Crystal, Space group, System, Method, Defect formation enthalpy ΔHf [eV]
rhombohedral AlSc3YN5, R3m, "neutral Va_{N} (site 3 of 5), 30-atom cell, from the pure elements", DFT (PBE), 2.61